Calculated properties

According to DD-RSH-CAM+SOC, Rb2LaScS4 in P2/m has a calculated direct band gap of 3.681 eV.

According to GGA-PBEsol, Ca₄ClF₇ in Pm has a heat of formation of -3.68 eV per atom.

According to PET-OMAD-S (machine-learned potential), Al₃In₄P₆As in R3m (remark: without LO-TO splitting) has a maximum zone-center phonon frequency (no LO-TO splitting) of 435 cm^-1.

According to LDA, L12 Pt₃Ni (remark: without LO-TO splitting) has a maximum zone-center phonon frequency (no LO-TO splitting) of 218 cm^-1.